Simulation summary

When atomic I coadsorbed with 6.9 preadsorbed CH3 per nm² on Ru(0001) (A = 1.02 nm²) is calculated with optB88-vdW//rev-vdW-DF2 (remark: the same calculation in rev-vdW-DF2 missed its lab check on clean surfaces), the adsorption energy E_ads (negative = bound) is -3.16 eV and the ΔE_ads relative to the clean surface (positive = weaker adsorption) is 0.45 eV.

When MoO2F2 on CO/Mo(110) at a precoverage of 10.7 CO/nm² (A = 1.12 nm²) is calculated with rev-vdW-DF2 (remark: this method missed its lab check on clean surfaces), the adsorption energy E_ads (negative = bound) is -2.43 eV.